First-principles data

extra H atom at an interstitial site near the amorphous La<sub>2</sub>O<sub>3</sub>/amorphous SiO<sub>2</sub> interface (charge-dependent bonding (+1: 1 La + 1 O, -1: 3 La), 4.0 Å within a-La<sub>2</sub>O<sub>3</sub> from interface 1) was studied in DFT-r2SCAN (remark: one site in one model; shallow levels aren't counted; includes a wider rearrangement of the stack), where its stable charge with the Fermi level at the VBM of amorphous La2O3 equals 1 e and its stable charge with the Fermi level at the CBM of amorphous La2O3 equals -1 e.